r²SCAN+rVV10 predicts that a tetragonal BaTiO3 (100)/rhombohedral NaInS2 (10-14) stack has a shortest distance across of 2.44 Å. DFT (r2SCAN) gives the AlGaSb2 (110)/Be interface an interface energy of 1.64 J/m².